Relaxed structures from a DFT study of these cases:
- the reaction Zn(NMe3)* + NMe3(g) → Zn(NMe3)2* at a top Zn atom (originally bonded to 5 F) on ZnF2(110)
- the reaction Zn(NMe3)2* + 2 F* → Zn vacancy + ZnF2(NMe3)2(g) at a top Zn atom (originally bonded to 5 F) on ZnF2(110)
- the reaction Zn* + 2 F* → Zn vacancy + ZnF2(g) at a top Zn atom (originally bonded to 5 F) on ZnF2(110)
- the reaction Zn* + 2 F* + 2 NMe3(g) → Zn vacancy + ZnF2(NMe3)2(g) at a top Zn atom (originally bonded to 5 F) on ZnF2(110)
- the vacancy left by removing a top Zn atom (originally bonded to 5 F) and 2 F on ZnF2(110)
- the etch reaction ZnF2(s) + 2 NMe3(g) → ZnF2(NMe3)2(g) of bulk ZnF2 (P42/mnm)
- a top Zn atom (originally bonded to 5 F) carrying 1 NMe3 on ZnF2(110)
- a top Zn atom (originally bonded to 5 F) carrying 2 NMe3 on ZnF2(110)

They can include metastable forms and reference structures, such as a clean host or a free molecule. Learned potentials proposed many of the starting structures, and made any amorphous part.

A slab (C6F96H18N2Zn48), relaxed in r2SCAN+rVV10 with the first 40 atoms held:
170
Lattice="13.2354 0 0 6.6177 12.4841 0 0 0 30" pbc="T T F"
F 0.038 0 6
F 6.654 0 6
F 6.655 3.121 6
F 13.273 3.121 6
F 6.655 6.242 6
F 13.272 6.242 6
F 6.656 9.364 6
F 13.272 9.363 6
F 4.474 1.561 6.997
F 11.092 1.561 6.997
F 4.474 4.682 6.997
F 11.091 4.682 6.997
F 4.474 7.803 6.997
F 11.091 7.803 6.997
F 11.091 10.924 6.997
F 17.709 10.924 6.997
Zn 6.56 1.561 7.133
Zn 13.178 1.561 7.133
Zn 6.56 4.682 7.133
Zn 13.178 4.682 7.133
Zn 6.56 7.803 7.133
Zn 13.178 7.803 7.133
Zn 6.56 10.924 7.133
Zn 13.178 10.924 7.133
F 2.024 1.561 7.246
F 8.642 1.561 7.245
F 8.642 4.682 7.246
F 15.259 4.682 7.246
F 8.642 7.803 7.246
F 15.259 7.803 7.245
F 8.642 10.924 7.246
F 15.259 10.924 7.246
Zn 3.267 0 7.312
Zn 9.885 0 7.311
Zn 3.267 3.121 7.311
Zn 9.884 3.121 7.311
Zn 9.884 6.242 7.312
Zn 16.502 6.242 7.311
Zn 9.884 9.363 7.312
Zn 16.502 9.363 7.311
F 6.452 6.262 8.548
F 13.079 9.357 8.542
F 19.695 12.471 8.542
F 6.451 3.112 8.554
F 13.095 3.127 8.56
F 13.091 6.257 8.551
F 6.448 9.37 8.559
F 13.072 12.471 8.552
F 10.04 0.015 9.261
F 3.401 3.113 9.26
F 10.015 3.178 9.268
F 3.4 6.243 9.264
F 10.02 6.288 9.275
F 9.997 9.312 9.318
F 16.645 9.369 9.264
F 9.99 12.419 9.271
F 7.936 1.544 10.433
F 1.325 1.578 10.396
F 7.912 4.652 10.425
F 14.571 4.691 10.442
F 14.568 10.936 10.404
Zn 6.609 0.001 10.547
Zn 13.238 0.03 10.505
Zn 3.307 1.54 10.525
Zn 9.926 1.594 10.527
Zn 6.639 6.221 10.515
Zn 13.216 6.227 10.528
F 14.563 7.795 10.472
Zn 16.547 7.8 10.538
Zn 6.588 9.368 10.549
Zn 13.238 9.378 10.5
F 7.902 10.91 10.54
Zn 16.547 10.945 10.54
F 5.286 1.542 10.645
F 11.919 1.576 10.638
Zn 6.612 3.107 10.567
Zn 13.239 3.129 10.58
Zn 3.314 4.672 10.557
F 5.285 4.67 10.633
F 7.887 7.841 10.559
Zn 9.917 10.856 10.628
Zn 9.917 4.75 10.657
F 11.941 4.678 10.687
F 5.293 7.809 10.697
F 11.92 10.917 10.688
F 18.537 10.938 10.693
Zn 9.929 7.782 10.758
F 11.967 7.817 10.766
F 3.192 0.015 11.826
F 9.853 3.083 11.829
F 16.491 9.374 11.838
F 3.216 3.116 11.853
F 9.783 6.233 11.885
F 16.505 6.253 11.861
F 16.497 12.476 11.857
F 9.797 9.386 11.997
F 0.13 0.137 12.499
F 6.649 6.149 12.509
F 13.528 9.452 12.497
F 6.796 0.008 12.555
F 6.667 3.047 12.574
F 13.465 3.1 12.595
F 13.495 6.161 12.563
F 6.545 9.417 12.683
Zn 13.255 7.806 13.618
Zn 6.757 11.072 13.731
Zn 3.391 0.029 13.77
Zn 3.334 3.139 13.8
Zn 9.995 3.154 13.785
Zn 3.406 6.261 13.798
Zn 6.731 7.635 13.767
F 11.306 7.908 13.82
Zn 16.608 9.374 13.765
F 11.254 10.985 13.802
Zn 16.626 12.482 13.804
F 4.603 1.569 13.881
F 4.585 4.678 13.927
Zn 13.273 10.939 13.903
Zn 6.701 1.536 14.017
F 11.25 1.538 13.959
F 11.374 4.463 13.954
Zn 6.698 4.575 14.044
Zn 13.282 4.703 14.018
F 15.393 7.805 14.043
F 4.657 7.858 14.033
F 17.899 10.894 13.999
F 8.769 1.495 14.12
Zn 13.305 1.638 14.056
F 8.615 4.394 14.096
Zn 9.994 9.338 14.1
F 8.724 11.073 14.076
F 2.151 1.592 14.151
F 15.363 4.757 14.167
F 15.407 10.904 14.152
F 8.235 8.539 14.468
H 10.232 5.973 15.048
F 13.236 9.263 15.032
F 6.557 6.232 15.09
F 6.595 12.442 15.077
F 6.442 3.032 15.216
F 13.394 3.176 15.247
F 13.148 6.5 15.204
F 13.254 12.416 15.153
H 9.131 7.124 15.837
C 9.734 6.232 15.977
F 10.584 9.273 16.006
H 9.081 5.409 16.282
Zn 11.993 7.954 16.256
H 14.92 8.659 16.404
H 11.858 4.8 16.451
H 13.525 10.58 16.821
N 10.737 6.485 17.04
C 11.415 5.213 17.352
H 14.757 7.199 17.39
C 14.689 8.287 17.398
H 10.688 4.495 17.752
N 13.315 8.691 17.755
C 13.215 10.169 17.776
H 9.611 7.957 18.032
H 12.18 10.456 17.956
H 12.2 5.371 18.093
H 15.402 8.693 18.126
C 10.002 6.958 18.228
H 9.165 6.281 18.435
H 13.853 10.571 18.572
H 10.655 6.975 19.096
H 13.048 7.114 19.132
C 13.028 8.202 19.112
H 12.049 8.557 19.428
H 13.78 8.58 19.816

A slab (C6F96H18N2Zn48), relaxed in r2SCAN+rVV10 with the first 40 atoms held:
170
Lattice="13.2354 0 0 6.6177 12.4841 0 0 0 30" pbc="T T F"
F 0.038 0 6
F 6.654 0 6
F 6.655 3.121 6
F 13.273 3.121 6
F 6.655 6.242 6
F 13.272 6.242 6
F 6.656 9.364 6
F 13.272 9.363 6
F 4.474 1.561 6.997
F 11.092 1.561 6.997
F 4.474 4.682 6.997
F 11.091 4.682 6.997
F 4.474 7.803 6.997
F 11.091 7.803 6.997
F 11.091 10.924 6.997
F 17.709 10.924 6.997
Zn 6.56 1.561 7.133
Zn 13.178 1.561 7.133
Zn 6.56 4.682 7.133
Zn 13.178 4.682 7.133
Zn 6.56 7.803 7.133
Zn 13.178 7.803 7.133
Zn 6.56 10.924 7.133
Zn 13.178 10.924 7.133
F 2.024 1.561 7.246
F 8.642 1.561 7.245
F 8.642 4.682 7.246
F 15.259 4.682 7.246
F 8.642 7.803 7.246
F 15.259 7.803 7.245
F 8.642 10.924 7.246
F 15.259 10.924 7.246
Zn 3.267 0 7.312
Zn 9.885 0 7.311
Zn 3.267 3.121 7.311
Zn 9.884 3.121 7.311
Zn 9.884 6.242 7.312
Zn 16.502 6.242 7.311
Zn 9.884 9.363 7.312
Zn 16.502 9.363 7.311
F 6.453 6.262 8.548
F 13.079 9.357 8.541
F 19.696 12.47 8.542
F 6.452 3.112 8.554
F 13.095 3.127 8.56
F 13.09 6.257 8.551
F 6.449 9.37 8.559
F 13.072 12.471 8.551
F 10.041 0.015 9.261
F 3.402 3.113 9.26
F 10.017 3.179 9.268
F 3.402 6.244 9.264
F 10.02 6.289 9.274
F 9.997 9.312 9.318
F 16.647 9.369 9.264
F 9.991 12.419 9.271
F 7.937 1.544 10.43
F 1.326 1.578 10.394
F 7.913 4.652 10.424
F 14.572 4.691 10.44
F 14.569 10.936 10.402
Zn 6.61 0.002 10.546
Zn 13.24 0.03 10.504
Zn 3.308 1.539 10.524
Zn 9.927 1.595 10.526
Zn 6.641 6.221 10.515
Zn 13.217 6.227 10.527
F 14.564 7.795 10.471
Zn 16.548 7.8 10.539
Zn 6.589 9.368 10.548
Zn 13.238 9.377 10.499
F 7.903 10.91 10.54
Zn 16.548 10.944 10.539
F 5.287 1.542 10.645
F 11.921 1.576 10.638
Zn 6.613 3.107 10.567
Zn 13.24 3.129 10.579
Zn 3.315 4.671 10.557
F 5.286 4.67 10.633
F 7.888 7.842 10.559
Zn 9.918 10.856 10.629
F 11.942 4.679 10.687
Zn 9.918 4.75 10.658
F 5.294 7.809 10.699
F 11.921 10.917 10.688
F 18.538 10.938 10.694
Zn 9.929 7.781 10.758
F 11.968 7.816 10.766
F 3.192 0.015 11.826
F 9.853 3.083 11.828
F 16.49 9.375 11.838
F 3.217 3.116 11.852
F 9.785 6.233 11.886
F 16.504 6.254 11.86
F 16.498 12.477 11.857
F 9.801 9.385 11.998
F 0.132 0.138 12.499
F 6.654 6.148 12.508
F 13.528 9.451 12.495
F 6.798 0.008 12.553
F 6.668 3.048 12.573
F 13.468 3.1 12.594
F 13.497 6.163 12.563
F 6.548 9.418 12.684
Zn 13.258 7.807 13.619
Zn 6.757 11.074 13.731
Zn 3.392 0.029 13.77
Zn 3.336 3.139 13.799
Zn 9.997 3.155 13.784
Zn 3.406 6.262 13.797
Zn 6.733 7.636 13.766
F 11.309 7.907 13.836
Zn 16.609 9.375 13.765
F 11.255 10.986 13.802
Zn 16.627 12.483 13.803
F 4.605 1.569 13.877
F 11.376 4.465 13.948
F 4.585 4.679 13.924
Zn 13.274 10.941 13.901
Zn 6.703 1.538 14.016
F 11.251 1.539 13.959
Zn 6.699 4.576 14.043
Zn 13.283 4.705 14.019
F 15.394 7.806 14.046
F 4.658 7.859 14.025
F 17.9 10.895 13.999
F 8.77 1.496 14.12
Zn 13.307 1.64 14.055
F 8.616 4.393 14.098
Zn 9.994 9.339 14.101
F 8.724 11.073 14.077
F 2.153 1.593 14.153
F 15.365 4.757 14.168
F 15.409 10.906 14.151
F 8.238 8.536 14.469
H 10.235 5.966 15.049
F 13.238 9.267 15.029
F 6.555 6.233 15.088
F 6.596 12.444 15.077
F 6.441 3.034 15.215
F 13.393 3.177 15.247
F 13.152 6.5 15.204
F 13.253 12.417 15.151
H 9.131 7.117 15.833
C 9.736 6.227 15.977
F 10.582 9.278 16.008
Zn 11.991 7.955 16.25
H 9.084 5.403 16.284
H 14.918 8.68 16.408
H 11.865 4.802 16.457
H 13.511 10.593 16.816
N 10.738 6.486 17.04
C 11.419 5.217 17.357
H 14.763 7.225 17.401
C 14.686 8.312 17.402
H 10.694 4.498 17.758
N 13.306 8.705 17.752
C 13.194 10.182 17.768
H 12.154 10.46 17.934
H 9.608 7.958 18.027
H 12.201 5.38 18.099
H 15.392 8.728 18.131
C 10.001 6.961 18.225
H 9.165 6.282 18.433
H 13.818 10.592 18.57
H 10.653 6.98 19.095
H 13.048 7.129 19.131
C 13.019 8.218 19.109
H 12.036 8.565 19.42
H 13.765 8.603 19.814

A slab (C6F96H18N2Zn48), relaxed in r2SCAN+rVV10 with the first 40 atoms held:
170
Lattice="13.2354 0 0 6.6177 12.4841 0 0 0 30" pbc="T T F"
F 0.038 0 6
F 6.654 0 6
F 6.655 3.121 6
F 13.273 3.121 6
F 6.655 6.242 6
F 13.272 6.242 6
F 6.656 9.364 6
F 13.272 9.363 6
F 4.474 1.561 6.997
F 11.092 1.561 6.997
F 4.474 4.682 6.997
F 11.091 4.682 6.997
F 4.474 7.803 6.997
F 11.091 7.803 6.997
F 11.091 10.924 6.997
F 17.709 10.924 6.997
Zn 6.56 1.561 7.133
Zn 13.178 1.561 7.133
Zn 6.56 4.682 7.133
Zn 13.178 4.682 7.133
Zn 6.56 7.803 7.133
Zn 13.178 7.803 7.133
Zn 6.56 10.924 7.133
Zn 13.178 10.924 7.133
F 2.024 1.561 7.246
F 8.642 1.561 7.245
F 8.642 4.682 7.246
F 15.259 4.682 7.246
F 8.642 7.803 7.246
F 15.259 7.803 7.245
F 8.642 10.924 7.246
F 15.259 10.924 7.246
Zn 3.267 0 7.312
Zn 9.885 0 7.311
Zn 3.267 3.121 7.311
Zn 9.884 3.121 7.311
Zn 9.884 6.242 7.312
Zn 16.502 6.242 7.311
Zn 9.884 9.363 7.312
Zn 16.502 9.363 7.311
F 6.441 3.139 8.54
F 13.095 6.25 8.549
F 6.446 9.347 8.545
F 13.083 9.354 8.538
F 13.084 12.479 8.545
F 13.096 0.003 8.558
F 13.094 3.123 8.56
F 6.464 6.248 8.575
F 10.007 0.024 9.257
F 3.418 3.117 9.267
F 9.984 3.188 9.272
F 3.422 6.238 9.265
F 9.984 6.282 9.274
F 9.988 9.292 9.309
F 16.636 9.358 9.265
F 10.001 12.44 9.266
F 7.926 1.547 10.401
F 14.573 4.678 10.438
F 7.927 10.935 10.449
F 14.562 10.923 10.414
Zn 3.3 1.536 10.543
F 1.322 1.574 10.451
Zn 9.924 1.592 10.528
Zn 6.6 3.094 10.502
Zn 13.219 6.218 10.529
F 14.564 7.788 10.475
Zn 16.546 7.804 10.542
Zn 6.597 9.4 10.506
Zn 13.224 9.366 10.499
Zn 16.536 10.945 10.547
Zn 13.233 12.48 10.549
Zn 13.238 0.015 10.576
F 5.28 1.534 10.604
Zn 13.231 3.12 10.576
Zn 3.313 4.669 10.551
F 7.873 4.682 10.555
Zn 9.919 4.749 10.645
Zn 6.622 6.248 10.576
F 7.876 7.818 10.612
Zn 9.925 10.866 10.598
F 18.509 10.966 10.585
F 11.913 1.567 10.663
F 5.3 4.697 10.735
F 11.943 4.669 10.67
F 5.296 7.788 10.728
F 11.968 7.796 10.748
F 11.928 10.925 10.654
Zn 9.923 7.777 10.785
F 3.206 0.007 11.837
F 9.818 0.009 11.845
F 9.815 3.089 11.827
F 16.473 6.242 11.846
F 3.257 3.123 11.87
F 9.849 6.209 11.883
F 16.507 9.369 11.853
F 9.896 9.41 11.958
F 6.626 2.928 12.493
F 13.484 9.434 12.492
F 6.544 9.583 12.492
F 0.103 0.05 12.591
F 6.767 0.003 12.567
F 13.427 3.113 12.59
F 13.506 6.148 12.568
F 6.554 6.237 12.784
Zn 13.297 7.797 13.639
Zn 6.65 4.478 13.724
Zn 6.673 8.024 13.703
Zn 9.919 0.04 13.794
Zn 3.32 3.117 13.819
Zn 9.936 3.2 13.78
Zn 3.332 6.25 13.773
Zn 16.635 9.395 13.791
F 11.234 10.979 13.827
Zn 9.93 12.463 13.789
F 4.565 1.541 13.941
F 11.179 1.58 13.931
F 11.364 7.859 13.94
F 8.548 7.987 13.901
Zn 13.245 10.924 13.911
Zn 13.251 1.631 14.024
F 8.531 4.472 14.033
F 11.318 4.488 13.984
F 4.604 4.707 13.975
Zn 13.24 4.705 14.025
F 4.619 7.769 14.007
F 15.381 7.839 14.046
F 17.794 10.987 13.955
Zn 6.641 1.493 14.056
F 2.119 1.572 14.114
F 8.701 1.551 14.135
Zn 9.98 9.289 14.065
F 15.343 10.899 14.128
Zn 6.672 11.027 14.05
F 8.708 10.976 14.136
F 15.371 4.723 14.162
H 10.129 5.994 15.038
F 13.224 9.267 15.047
F 6.429 3.122 15.111
F 6.448 9.379 15.088
F 13.17 0.087 15.198
F 13.372 3.179 15.224
F 13.195 6.457 15.212
F 13.235 12.401 15.189
H 9.053 7.107 15.889
C 9.662 6.214 15.992
F 10.477 9.238 15.991
Zn 11.925 7.936 16.198
H 9.032 5.369 16.294
H 11.793 4.77 16.396
H 14.862 8.69 16.43
H 13.426 10.582 16.833
N 10.691 6.453 17.031
C 11.381 5.181 17.314
H 14.702 7.219 17.401
C 14.615 8.305 17.414
H 10.672 4.46 17.739
N 13.225 8.68 17.745
C 13.097 10.156 17.774
H 12.052 10.422 17.929
H 12.192 5.339 18.025
H 9.593 7.914 18.073
C 9.98 6.909 18.24
H 15.303 8.719 18.162
H 9.143 6.232 18.449
H 13.706 10.563 18.591
H 10.647 6.9 19.098
H 12.966 7.095 19.115
C 12.931 8.184 19.097
H 11.946 8.526 19.405
H 13.672 8.57 19.808

A slab (C6F96H18N2Zn48), relaxed in r2SCAN+rVV10 with the first 40 atoms held:
170
Lattice="13.2354 0 0 6.6177 12.4841 0 0 0 30" pbc="T T F"
F 0.038 0 6
F 6.654 0 6
F 6.655 3.121 6
F 13.273 3.121 6
F 6.655 6.242 6
F 13.272 6.242 6
F 6.656 9.364 6
F 13.272 9.363 6
F 4.474 1.561 6.997
F 11.092 1.561 6.997
F 4.474 4.682 6.997
F 11.091 4.682 6.997
F 4.474 7.803 6.997
F 11.091 7.803 6.997
F 11.091 10.924 6.997
F 17.709 10.924 6.997
Zn 6.56 1.561 7.133
Zn 13.178 1.561 7.133
Zn 6.56 4.682 7.133
Zn 13.178 4.682 7.133
Zn 6.56 7.803 7.133
Zn 13.178 7.803 7.133
Zn 6.56 10.924 7.133
Zn 13.178 10.924 7.133
F 2.024 1.561 7.246
F 8.642 1.561 7.245
F 8.642 4.682 7.246
F 15.259 4.682 7.246
F 8.642 7.803 7.246
F 15.259 7.803 7.245
F 8.642 10.924 7.246
F 15.259 10.924 7.246
Zn 3.267 0 7.312
Zn 9.885 0 7.311
Zn 3.267 3.121 7.311
Zn 9.884 3.121 7.311
Zn 9.884 6.242 7.312
Zn 16.502 6.242 7.311
Zn 9.884 9.363 7.312
Zn 16.502 9.363 7.311
F 6.447 3.133 8.54
F 6.447 9.35 8.543
F 13.09 0 8.555
F 13.102 3.121 8.554
F 6.462 6.248 8.571
F 13.1 6.252 8.555
F 13.09 9.364 8.553
F 13.083 12.473 8.551
F 9.987 0.016 9.26
F 3.415 3.123 9.264
F 9.978 3.186 9.275
F 3.416 6.242 9.267
F 9.983 6.267 9.268
F 9.973 9.302 9.304
F 16.632 9.363 9.268
F 10.019 12.439 9.261
F 7.921 1.538 10.407
F 1.327 1.559 10.437
F 14.576 4.684 10.445
Zn 3.307 1.544 10.53
Zn 9.917 1.596 10.532
Zn 6.613 3.102 10.504
F 7.883 4.69 10.542
Zn 13.214 6.231 10.543
F 14.563 7.812 10.476
Zn 16.542 7.805 10.548
Zn 6.59 9.397 10.503
Zn 13.221 9.354 10.544
F 7.924 10.939 10.463
F 14.548 10.904 10.482
Zn 13.221 12.475 10.546
Zn 13.224 0.02 10.568
F 5.291 1.545 10.614
F 11.904 1.578 10.645
Zn 13.242 3.12 10.563
Zn 3.312 4.676 10.558
Zn 6.616 6.243 10.574
F 7.872 7.817 10.596
Zn 9.918 10.87 10.589
Zn 16.53 10.941 10.552
F 18.505 10.962 10.585
F 5.3 4.692 10.717
Zn 9.93 4.742 10.666
F 11.943 4.662 10.655
F 5.293 7.784 10.722
Zn 9.912 7.762 10.729
F 11.945 7.813 10.712
F 11.924 10.907 10.686
F 3.246 0.009 11.817
F 9.828 0.01 11.844
F 9.762 3.088 11.841
F 3.284 3.115 11.86
F 9.854 6.228 11.878
F 16.477 6.248 11.856
F 9.882 9.386 11.944
F 16.513 9.368 11.862
F 6.679 2.975 12.505
F 13.458 6.225 12.539
F 6.541 9.547 12.488
F 0.038 0.06 12.579
F 13.471 3.081 12.558
F 13.412 9.367 12.612
F 13.362 12.482 12.563
F 6.568 6.205 12.772
Zn 6.644 7.991 13.711
Zn 9.919 0.049 13.791
Zn 3.38 3.111 13.809
Zn 9.942 3.226 13.798
Zn 6.707 4.495 13.786
F 11.348 4.486 13.797
Zn 3.31 6.243 13.79
Zn 13.262 7.76 13.846
Zn 16.612 9.385 13.803
Zn 9.936 12.471 13.766
F 4.598 1.53 13.933
F 11.177 1.578 13.948
F 8.512 7.842 13.945
Zn 13.247 10.91 13.911
F 8.644 11.006 13.915
F 11.231 11.001 13.932
Zn 6.666 1.506 14.016
Zn 13.259 1.609 14.014
F 4.637 4.727 14.003
Zn 13.271 4.655 13.963
F 4.615 7.757 14.005
Zn 9.786 9.298 13.97
Zn 6.626 11.021 14.028
F 17.771 10.976 13.983
F 2.148 1.567 14.108
F 8.708 1.569 14.117
F 15.405 4.669 14.094
F 15.379 7.853 14.091
F 15.326 10.907 14.094
F 8.572 4.498 14.24
F 11.359 8.107 14.231
F 6.421 3.098 15.12
F 13.379 6.278 15.111
F 6.466 9.375 15.076
F 13.202 0.065 15.198
F 13.354 3.143 15.196
F 13.31 12.414 15.167
F 13.251 9.343 15.301
H 11.09 5.962 15.39
H 9.545 6.769 15.655
F 9.906 9.558 15.928
C 10.35 6.218 16.135
Zn 11.626 8.825 16.37
H 11.763 11.868 16.463
H 9.947 5.304 16.587
H 13.91 10.949 16.894
H 12.779 5.996 17.134
N 10.962 7.048 17.207
H 10.356 11.37 17.438
C 11.428 11.558 17.449
H 9.169 8.024 17.729
N 12.136 10.315 17.839
C 12.026 6.266 17.87
C 13.592 10.572 17.86
H 14.123 9.646 18.083
C 9.888 7.341 18.18
H 11.664 12.353 18.167
H 11.6 5.355 18.307
H 9.383 6.408 18.452
H 13.822 11.317 18.631
H 12.478 6.86 18.666
H 10.307 7.779 19.082
H 10.631 9.852 19.231
C 11.711 9.97 19.204
H 12.193 9.047 19.527
H 11.993 10.772 19.897
